Computed values

* Ga2BSbAs2 (P3m1, trigonal), (11-20) slab, 3.9 Å thick film: DFT (PBEsol) surface formation energy 0.6 J/m^2